Computed values

HSE06 run on PtAg3 in P-6m2, Ni(Pt), 1 in 9 (remark: doubtful: it includes the strain energy of another functional's geometry) finished: substitution energy = 0.98 eV